DFT results

At the r2SCAN meta-GGA level, gurimite (barium orthovanadate) shows a formation energy per atom of -3.16 eV/atom.
At the DFT (PBE) level, orthorhombic CrRu2Ir5 (#65) shows a formation energy per atom of -0.08 eV/atom.
According to r2SCAN+rVV10, monoclinic (BrF5)(ClF5) (#8) has a formation energy per atom of -0.88 eV/atom.
At the r2SCAN meta-GGA level, NaY(CO3)2 (P-4m2) shows a formation energy per atom of -2.25 eV/atom.
According to r2SCAN meta-GGA, monoclinic Ca2Ir2Ge (#15) has a formation energy per atom of -0.71 eV/atom.
According to DFT (PBE), Cs2NaBi3 (P63/mmc) has a formation energy per atom of -0.35 eV/atom.
At the r2SCAN meta-GGA level, triclinic Gd3AuO4F2 (#2) shows a formation energy per atom of -3.30 eV/atom.
At the r2SCAN meta-GGA level, hexagonal Sm5CuPb3 (#193) shows a formation energy per atom of -0.65 eV/atom.